HfO2 (#29), Zr_Hf-O_i, charge -1, spin 1/2, about C1 symmetry, nucleus: O with 3 Hf at 2.05 to 2.15 Å, 2.48 Å from the atom with the most spin by HSE06 (remark: this charge is never the stable one; the electron may be partly the host's own) → l = 1 component of the spin population in the atom's PAW sphere 0.025 electrons
wurtzite GaN (P63mc), Sn on Ga's site next to interstitial F, in its lowest form at each charge by HSE06 (remark: not checked against measurements) → defect relaxation volume in charge state +1 at E_F = E_VBM 17.2 Å³, relaxation volume for q = +1, E_F at the CBM 23.3 Å³, ∂E^f/∂ε_biax, (001) plane, tensile ε > 0, q = +1, E_F = VBM -259 meV/%, strain derivative of the defect formation energy for uniaxial stress along [100] (tensile strain positive), charge state +1, E_F at the VBM, minimum over defect orientations -103 meV/%, max ∂E_form/∂ε for [100] uniaxial stress, tension positive, maximum taken over orientations, charge state q = +1, ε_F = VBM -80 meV/%
Ge–Si bond cleavage in Ge(SiH3)(OH)F-SiH3 (a cluster model of SiGe) by OH⁻ in aqueous solution, 3 further explicit waters, etchant at 1 mol/L, associative path by B3LYP-D4/C-PCM (remark: this method missed its lab check; ωB97M-V's barriers for Ge and SiGe are far above those from measured etch rates) → Gibbs free energy rise ΔG (25 °C, between the two barrier-defining points of ωB97M-V) 91.9 kJ/mol
a-In-Ga-O (cation ratio In:Ga = 1:5), O atom (bonded to 1 In and 2 Ga at 1.82 to 2.23 Å), defect-free, quenched sample 3 by HSE06 on r2SCAN geometries (remark: such values missed their lab check; a learned potential made the glass) → oxygen-17 quadrupolar coupling C_Q -3.75 MHz
α-cristobalite SiO2(101) with a single-silanol density of 4.9 nm⁻², band of the bend of OH bonded to Si (mixed with the bend of OH bonded to Mo; Mo-O stretch of O bonded to Mo; the higher in wavenumber of 2 such; one mode per cell) at the reacting site after the step O-MoOCl3* + H2O → O-MoOCl2(OH)* + HCl (earlier: MoOCl4 binds at O-H and loses Cl as HCl), 1.6 nm² cell by r2SCAN+rVV10 (remark: such values missed their lab check in r2SCAN+rVV10; the product may have lower forms) → band position (harmonic approximation) 1032 cm^-1
bond cleavage in adsorbed SiHBr2 yielding SiHBr* + Br* on the Mo/Si termination of tetragonal MoSi2(110) by RPBE//rev-vdW-DF2 (remark: the saddle has no imaginary mode on a rigid slab; the saddle is mainly another motion than the bond's breaking) → forward barrier E_a,fwd, referenced to the adsorbed reactant 0.26 eV
barium-doped Hf0.5Zr0.5O2, antipolar orthorhombic phase (Pbca), 3.12% of cation sites doped, 1.56% of oxygen sites vacant as compensation, clamped to the polar phase's (111) plane at +3% biaxial strain, in its own lowest orientation, one quasi-random Zr16Hf15BaO63 cell by PBEsol (remark: not checked against measurements) → short lattice constant of the pseudocubic cell 5.100 Å, intermediate pseudo-cubic cell parameter 5.146 Å, largest pseudocubic lattice parameter 5.320 Å
α-AlF3 (R-3c), vanadium (V, which isn't a vacancy) on Al's site by DD-RSH-CAM (remark: this method missed its lab check on levels) → full width at half maximum of the emission band at room temperature for electron capture at charge +1 1.03 eV
ZrSiO4 (#141), Y_Zr center, charge -1 by r2SCAN (remark: such values missed their lab check) → initial-state O 1s core-level shift (CLS) in binding energy vs. pristine bulk, mean over 4 atoms 2.2 Å from the defect centre -0.72 eV, initial-state O 1s core-level shift (CLS) in binding energy vs. pristine bulk, mean over 4 atoms 2.4 Å from the defect centre -0.61 eV
gas-phase dissociation Fe(C2Me2)(CO)4 → Fe(CO)4 + MeC≡CMe, C2Me2: 2-butyne by B2GP-PLYP-D3(BJ)//ωB97X-D3(BJ) (remark: not checked against measurements; the double hybrid and the other functionals disagree; a ground state's spin is unsure; spin-contaminated) → bond strength (BDE, 0 K) 2.46 eV
aqueous cleavage of the Si-N bond of SiCl(OH)2-NHSiH3 (a cluster model of nitride with leftover Cl) by two HF, 3 further explicit waters, etchant at 1 mol/L, its parts already together, associative path by LC-ωPBE-D3(BJ)/SMD//B3LYP-D4 (remark: this method missed its lab check) → free energy of the product complex with respect to the isolated reactants at 25 °C -57.7 kJ/mol
H-Si(110) surface with each top Si atom singly terminated, etch step H2O2(g) → H2O (near the surface, with no covalent bond to it) + O (on the site's own Si and its neighbour H), with the surface's Si-H (the named bond) parted (the first reaction of H2O2 near the Si-H end group's bond of (*Si)(*SiH)2SiH), 1.25 nm² cell by RPBE//r2SCAN+rVV10 (remark: not checked against measurements) → ΔE_ads prior to reaction (< 0 when bound) 0.08 eV, product energy minus the sum of the isolated reactant energies -3.82 eV
the aqueous cleavage of the Si-H bond of SiH(SiH3)2-H (a cluster model of silicon) by F⁻, 6 further explicit waters, etchant at 1 mol/L, associative path by PBE0-D3(BJ)/SMD//B3LYP-D4 (remark: this method missed its lab check) → ΔG(separated reactants → reactant complex) at 25 °C 22.9 kJ/mol, relative Gibbs energy of TS1 (Si-F formation, 25 °C, separated reactants taken as zero) 59.8 kJ/mol, Gibbs free energy of the intermediate (adduct) relative to the separated reactants at 25 °C 54.9 kJ/mol, free energy of the second transition state (Si–H bond breaking and hydrogen transfer) with respect to the isolated reactants at 25 °C 104.6 kJ/mol, free energy of the product complex with respect to the isolated reactants at 25 °C 3.2 kJ/mol
reaction Ru(EtCp)(dmpd)* + O* → Ru(EtCp)* + CH3C(CH2)CHC(CH2)(CH3)O* on Ru(10-15), dmpd: 2,4-dimethylpentadienyl by harmonic transition-state theory on optB88-vdW//rev-vdW-DF2 (remark: the same calculation in rev-vdW-DF2 missed its lab check on barriers; an adsorbate's ring lies on the surface, and has nearly left its metal; the saddle is only one stage's, and another may be higher; a lower path, on which other bonds change too, may exist; the barrier may be far too high, as the path may not begin at the reactant's lowest pose; DFT didn't follow the whole path) → log10 of the reverse reaction rate per site in s⁻¹ at unit coverages and 300 °C -20.9
SiO2 on Si0.5Ge0.5(001) pseudomorphic to Si, O atom (bonded to 1 Si at 1.53 Å; 0.0 Å from the defect's centre; 5.5 Å into the amorphous SiO2 from the interface) at an O dangling bond (backed by one Si) (charge -1; 5.5 Å into the amorphous SiO2 from the interface) in a stack by HSE06 (remark: one small model of the interface; the alloy is an ordered stand-in) → IAO partial charge on O in the ground state -1.06 e
rhombohedral Bi2Se3 (#166), P_i center by r2SCAN+rVV10 with HSE06 band edges (remark: a lower state may be missing; spin-orbit coupling matters here, and is left out; a charge may not be stable; an unsure finite-size correction; this method missed its lab check) → (5+/3+) CTL above the VBM 0.12 eV, (5+/3+) CTL below the CBM 0.68 eV
reaction Si3H8* → SiH3SiHSiH3* + H* on Si-terminated NbSi2(10-12) precovered with 7.8 CH3 per nm², 1.53 nm² cell by rev-vdW-DF2 (remark: this method missed its lab check on clean surfaces' barriers; the barrier may be too high, as the path starts above the reactants' lowest state; the surface itself rearranges; the layer rearranges into a higher form than its reference, and a lower one may exist; may include a further rebuilding of the surface; it binds differently on the clean surface) → transition-state energy relative to that on the clean surface, both referenced to the gas phase 2.36 eV
reaction Al(CH3CH(CH2)CH3)2(CH3)* → Al(CH3CH(CH2)CH3)(CH3)* + CH3CH(CH2)CH3* on Al-terminated D023-ZrAl3(110) by r2SCAN+rVV10//rev-vdW-DF2 (remark: this method puts whole depositions too far uphill) → ΔE of reaction with adsorbates at infinite separation -0.03 eV
SiH2N(C(CH3)(NCH3))(CH3) adsorbed on Co/Si-terminated CoSi2(110) by rev-vdW-DF2 → C-C bond length of the adsorbed species 1.53 Å, N–Si bond distance in the adsorbate 1.71 Å, maximum Si-H bond length within the adsorbate 1.70 Å
Mo at the Rh(111)/N-terminated wurtzite AlN(000-1) coincidence interface, one solute atom per 0.75 nm², matched at 4:3 surface cells, rotated by 30°, AlN strained by -0.1% and -0.1% by RPBE (remark: the same calculation in r2SCAN missed its lab check; an idealized interface, with no sites tried inside the AlN; includes a transfer of charge that parted faces wouldn't have) → Rice-Wang change in cleavage work per impurity atom (negative when embrittling), impurity left on the AlN side of the cleaved interface -0.96 eV
reaction Al(C2H5)3* → Al(C2H5)2* + C2H5* on Al-terminated γ-TiAl(110) precovered with 8.8 CH3 per nm², 1.37 nm² cell by optB88-vdW//rev-vdW-DF2 (remark: the same calculation in rev-vdW-DF2 missed its lab check on clean surfaces' barriers; the surface itself rearranges; the layer has a lower arrangement that the search missed; the search may have missed a lower arrangement of the layer; may include a further rebuilding of the surface; the layer is metastable) → forward barrier E_a,fwd, referenced to the adsorbed reactant 1.65 eV
ScAl (Pm-3m), Mg migration by the vacancy mechanism, on Al's site, paired with a vacancy of Al by PBEsol on r2SCAN geometries (remark: not checked against measurements) → solute–vacancy binding energy (positive = attractive) 0.00 eV
near-interfacial O_i defect in an a-Al2O3/a-InGa3Zn2O8 stack, 1.9 Å into the amorphous InGa3Zn2O8 from interface 1, bonded to 2 Ga + 1 Zn at charge +1, bonded to 1 Ga + 1 In + 1 Zn at charge -2 by HISS (remark: one site in one model; the defect moves or rebonds away from this site; the same calculation in HSE06 missed its lab check) → (+1/0) charge transition level above the a-InGa3Zn2O8 VBM 2.14 eV
NiSi (#62), cadmium diffusing by the vacancy mechanism, on Si's site, paired with a vacancy of Si, axes b < a < c, rich limits set by the pure elements or spontaneous vacancies, ignoring other compounds by RPBE on r2SCAN geometries (remark: the same calculation in r2SCAN missed its lab check; an upper bound; diffusion in real samples may be far faster) → activation energy of diffusion with equilibrium vacancies, Ni-rich 1.90 eV, activation energy of diffusion with equilibrium vacancies, Si-rich 2.82 eV